{"compound": "bare Ag(111)", "system": "ordered monolayer of the thiol C11H22S (R-SH → RS* + ½ H2, R = undec-10-enyl), 5.56 molecules per nm², 2 per cell", "method": "rev-vdW-DF2", "remark": "without the metal adatoms that real thiolates bind", "number of gauche bonds in the tails [per cell]": 0, "mean number of bonds to the surface [per molecule]": 2.5, "mean bond length from the molecule's S to the surface's Ag [Å]": 2.62}
{"compound": "unfunctionalized AlN(10-10)", "system": "ordered monolayer of the alcohol C12H26O (R-OH → RO* + H*, R = dodecyl, H* on a surface anion), molecular coverage 4.32 nm⁻², 2 per periodic cell", "method": "rev-vdW-DF2", "number of gauche bonds in the tails [per cell]": 0, "mean number of bonds to the surface [per molecule]": 1, "mean bond length from the molecule's O to the surface's Al [Å]": 1.75}
{"compound": "pristine (0001) facet of Ru", "system": "ordered monolayer of the carboxylic acid C12H22O2 (R-COOH → RCOO* + ½ H2, R = undec-10-enyl), molecular coverage 5.29 nm⁻², 1 per periodic cell", "method": "rev-vdW-DF2", "number of gauche bonds in the tails [per cell]": 0, "mean number of bonds to the surface [per molecule]": 2, "mean bond length from the molecule's O to the surface's Ru [Å]": 2.10}
{"compound": "bare Rh(111)", "system": "ordered monolayer of the amine C12H27N (R-NH2 → RNH2*, R = dodecyl), 4.02 molecules per nm², 1 per cell", "method": "rev-vdW-DF2", "number of gauche bonds in the tails [per cell]": 0, "mean number of bonds to the surface [per molecule]": 1, "bond length from the molecule's N to the surface's Rh [Å]": 2.15}
{"compound": "4H-SiC(0001), with one OH on each top Si atom", "system": "ordered monolayer of the aminosilane C15H33NSi (O-H* + R-SiMe2(NMe2) → O-SiMe2R* + HNMe2, R = undec-10-enyl), molecular coverage 2.44 nm⁻², 1 per periodic cell", "method": "rev-vdW-DF2", "remark": "on the hexagonally stacked one of this polytype's two terraces", "number of gauche bonds in the tails [per cell]": 0, "mean number of bonds to the surface [per molecule]": 1, "bond length from the molecule's Si to the surface's O [Å]": 1.68}
{"compound": "bare Au(111)", "system": "ordered monolayer of the alcohol C18H38O (R-OH → RO* + ½ H2, R = octadecyl), 3.92 molecules per nm², 2 per cell", "method": "rev-vdW-DF2", "remark": "without the herringbone reconstruction", "number of gauche bonds in the tails [per cell]": 0, "mean number of bonds to the surface [per molecule]": 2, "mean bond length from the molecule's O to the surface's Au [Å]": 2.29}
{"compound": "rutile GeO₂, clean (110) surface", "system": "ordered monolayer of the sulfonic acid C12H26O3S (R-SO3H → RSO3* + H*, R = dodecyl, H* on a surface anion), molecular coverage 2.8 nm⁻², 1 per periodic cell", "method": "rev-vdW-DF2", "remark": "sensitive to the slab's thickness", "number of gauche bonds in the tails [per cell]": 0, "mean number of bonds to the surface [per molecule]": 2, "mean bond length from the molecule's O to the surface's Ge [Å]": 2.03}
{"compound": "bare GaN(10-10)", "system": "ordered monolayer of the thiol C11H22S (R-SH → RS* + H*, R = undec-10-enyl, H* on a surface anion), 2.43 molecules per nm², 2 per cell", "method": "rev-vdW-DF2", "number of gauche bonds in the tails [per cell]": 0, "mean number of bonds to the surface [per molecule]": 1.5, "mean bond length from the molecule's S to the surface's Ga [Å]": 2.42}
{"compound": "unfunctionalized TiC(100)", "system": "ordered monolayer of the carboxylic acid C5H10O2 (R-COOH → RCOO* + ½ H2, R = butyl), molecular coverage 4.29 nm⁻², 2 per periodic cell", "method": "rev-vdW-DF2", "number of gauche bonds in the tails [per cell]": 0, "mean number of bonds to the surface [per molecule]": 2, "mean bond length from the molecule's O to the surface's Ti [Å]": 2.06}
{"compound": "unfunctionalized NiAl(110)", "system": "ordered monolayer of the thiol C10H5F17S (R-SH → RS* + ½ H2, R = 1H,1H,2H,2H-perfluorodecyl), molecular coverage 2.89 nm⁻², 1 per periodic cell", "method": "rev-vdW-DF2", "number of gauche bonds in the tails [per cell]": 0, "mean number of bonds to the surface [per molecule]": 2, "bond length from the molecule's S to the surface's Ni [Å]": 2.27, "bond length from the molecule's S to the surface's Al [Å]": 2.35}
{"compound": "bare tetragonal SrTiO3(001), TiO2-ended", "system": "ordered monolayer of the amine C10H6F17N (R-NH2 → RNH2*, R = 1H,1H,2H,2H-perfluorodecyl), 2.2 molecules per nm², 2 per cell", "method": "rev-vdW-DF2", "number of gauche bonds in the tails [per cell]": 0, "mean number of bonds to the surface [per molecule]": 1, "mean bond length from the molecule's N to the surface's Ti [Å]": 2.23}
{"compound": "unfunctionalized RuAl(110)", "system": "ordered monolayer of the amine C18H39N (R-NH2 → RNH2*, R = octadecyl), molecular coverage 3.99 nm⁻², 1 per periodic cell", "method": "rev-vdW-DF2", "remark": "r2SCAN+rVV10's magnetism here may be an artefact", "number of gauche bonds in the tails [per cell]": 0, "mean number of bonds to the surface [per molecule]": 1, "bond length from the molecule's N to the surface's Ru [Å]": 2.24}